Calculated properties

| formula | theory | relative energy vs. the I4̄3d polymorph [meV per atom] |
|---|---|---|
| spinel hafnium(IV) nitride | PET-MAD-S 1.6 (machine-learned potential) | -106.9 |